Calculated properties

Task: estimate the r2SCAN+rVV10 result for InMe3 adsorbed on bare rutile GeO2(110) (coverage 0.93 per nm², reacted: split into InC2H6 (on O) and CH3 (on Ge), 1 In-C bond opened).
Answer: net atomic (Bader) charge on the original adsorbate atoms 0.50 e and E$_{vac}$(after adsorption) − E$_{vac}$(before adsorption) -1.54 eV